DFT results

[PBEsol+D3(BJ)] Al5As5InSb (Pm), Se(As) center (site 2 of 5), 1 in 20 (remark: doubtful: it includes the strain energy of another functional's geometry): substitutional energy = 0.29 eV
[DFT-r2SCAN] TiCoAs (Pnma), V substituting for Ti, 1 in 8: substitutional energy = 1.12 eV
[DFT-r2SCAN] aluminum tungsten oxide (Al2WO6) (P4_2/mnm), Mo(W) center, 1 in 4 (remark: doubtful): substitutional energy = 1.24 eV
[DFT (LDA)] GaInSTe (P-6m2), As(Te) center, 1 in 8 (remark: doubtful: it includes the strain energy of another functional's geometry): substitutional energy = 0.63 eV
[r²SCAN+D3(BJ)-ATM] Cd7Se6Te (R3m), Cu substituting for Cd (site 5 of 7), 1 in 21 (remark: doubtful: it includes the strain energy of another functional's geometry): substitutional energy = 1.77 eV
[SevenNet-l3i5 (machine-learned potential)] H6PNO4 (I-42d), Si substituting for P, 1 in 4 (remark: doubtful: it relaxed to a cell whose proportions differ from the given one's by over 8%): substitutional energy = 0.36 eV
[DFT-PBEsol] V-phase AlSc2Si2, Tl(Al) center, 1 in 6: substitutional energy = 1.27 eV
[r²SCAN+rVV10] GeH3K (P2_1/m), In(Ge) center, 1 in 6 (remark: doubtful: it includes the strain energy of another functional's geometry): substitutional energy = 1.15 eV
[DFT-HSE06] cubic Laves phase Cr2Nb, Ag(Nb) center, 1 in 8: substitutional energy = 1.64 eV
[DFT-r2SCAN] tantalum tungsten germanide (TaWGe) (P31m), Zr(Ta) center, 1 in 9: substitutional energy = -0.74 eV
[DFT (LDA)] tantalum tungsten molybdenum silicide (Ta2WMo2Si3) (C2/c), Hf(Ta) center, 1 in 8 (remark: doubtful: it includes the strain energy of another functional's geometry): substitutional energy = -0.26 eV
[DFT-r2SCAN] AuZn4Ga (P4/mmm), Ge substituting for Ga, 1 in 4 (remark: doubtful): substitutional energy = 0.45 eV
[DFT-r2SCAN] BaLaFeNbO6 (I-4), N substituting for O (6-fold site), 1 in 24 (remark: doubtful: the reference from which the result counts may be unsound): substitutional energy = 2.68 eV
[DFT-PBEsol] rock-salt ScSe (Fm-3m), Pd(Sc) center, 1 in 16 (remark: doubtful): substitutional energy = 1.48 eV
[DFT-r2SCAN] CSV2 (R-3m), P(S) center, 1 in 7: substitutional energy = 0.80 eV
[DFT-HSE06] Pb6S5Te (P2/m), Sb(Te) center, 1 in 4 (remark: doubtful: it includes the strain energy of another functional's geometry): substitutional energy = 1.52 eV